Calculated properties

InSn in P4/mmm / r2SCAN / indium 5s occupation number per atom: 1.4 / E_F-referenced center of mass of the occupied In 5s partial DOS: -4.44 eV / indium 5p occupation number per atom: 1.7 / E_F-referenced center of mass of the occupied In 5p partial DOS: -3.83 eV / tin 5s occupation number per atom: 1.6 / E_F-referenced center of mass of the occupied Sn 5s partial DOS: -6.52 eV